Computed values

formula	symmetry	system	functional	remark	¹⁷O quadrupole coupling constant [MHz]	spin density integrated over the atom's Voronoi cell [electrons]
monoclinic HfO2	P2_1/c	(Sn_Hf–La_Hf) defect complex, charge 0, spin 1/2, about C1 symmetry, nucleus: O with 1 Sn at 2.00 Å, 1 Hf at 2.09 Å, 1 O at 2.14 Å and 1 La at 2.41 Å, 2.14 Å from the atom with the most spin	r2SCAN on HSE06 geometries	-	5.67	0.365
monoclinic ZrO2	P21/c	Te on O's site, charge -1, spin 1/2, on the O site with 3 Zr at a mean 2.09 Å, about C1 symmetry, nucleus: O with 4 Zr at 2.14 to 2.23 Å, 2.14 Å from the atom with the most spin	r2SCAN on HSE06 geometries	-	-0.96	0.036
corundum (Al2O3)	-	(Si_Al–Cl_O) defect complex, charge +1, spin 1/2, about C1 symmetry, nucleus: O with 3 Al at 1.80 to 1.94 Å, 2.42 Å from the atom with the most spin	r2SCAN on HSE06 geometries	this charge is never the stable one	2.22	0.080